Simulation summary

Task: estimate the HSE06 on r²SCAN geometries result for an O atom (bonded to 2 In and 2 Zn; 2.63 Å from the defect) at an O vacancy holding one H (charge -1; as H on metal; the missing O was bonded to 3 In and 1 Zn; nearest metals Zn at 1.6 Å, In at 1.9 Å, In at 2.4 Å, In at 2.4 Å and Ga at 3.5 Å) in amorphous InGaZnO4 (remark: such values missed their lab check; a learned potential made the glass; metals trap two of the electrons, and in HSE06 such forms are almost never as stable as charge +1).
Answer: quadrupole coupling C_Q of ¹⁷O -2.92 MHz